Calculated properties

Formula & Functional & Remark & Result \\
\hline
gas-phase reaction Mg(OtBu)2 + NH3 → Mg(NH2)(OtBu) + tBuOH & transition-state theory on r2SCAN-D4//PBE0-D3(BJ) & not checked against measurements; the saddle lies below the separated products; the reactants first form a complex; the barrier from the reactants' complex may be much higher & log10(k_obs/s⁻¹) under pseudo-first-order conditions, 100 Pa co-reactant, 200 °C 1.5; log10(k_obs/s⁻¹) under pseudo-first-order conditions, 100 Pa co-reactant, 300 °C 2.8; log10(k_obs/s⁻¹) under pseudo-first-order conditions, 100 Pa co-reactant, 400 °C 3.6 \\
gas-phase reaction ZrMe4 + H2O → ZrMe3(OH) + CH4 & transition-state theory on ωB97M(2)//PBE0-D3(BJ) & not checked against measurements; the reactants first form a complex; the barrier from the reactants' complex may be much higher & log10(k_obs/s⁻¹) under pseudo-first-order conditions, 100 Pa co-reactant, 200 °C 4.1; log10(k_obs/s⁻¹) under pseudo-first-order conditions, 100 Pa co-reactant, 300 °C 3.9; log10(k_obs/s⁻¹) under pseudo-first-order conditions, 100 Pa co-reactant, 400 °C 3.8 \\
gas-phase reaction SnMe(NMe2)3 + H2O → SnMe(NMe2)2(OH) + HNMe2 & transition-state theory on r2SCAN-D4//PBE0-D3(BJ) & not checked against measurements; the barrier from the reactants' complex may be much higher & log10(k_obs/s⁻¹) under pseudo-first-order conditions, 100 Pa co-reactant, 200 °C 3.4; log10(k_obs/s⁻¹) under pseudo-first-order conditions, 100 Pa co-reactant, 300 °C 3.2; log10(k_obs/s⁻¹) under pseudo-first-order conditions, 100 Pa co-reactant, 400 °C 3.1 \\
the gas-phase reaction Zr(NMe2)4 + HF → ZrF(NMe2)3 + HNMe2 & transition-state theory on ωB97M(2)//PBE0-D3(BJ) & not checked against measurements; the reactants first form a complex; the barrier from the reactants' complex may be much higher & log10(k_obs/s⁻¹) under pseudo-first-order conditions, 100 Pa co-reactant, 300 °C 6.6; log10(k_obs/s⁻¹) under pseudo-first-order conditions, 100 Pa co-reactant, 400 °C 6.0 \\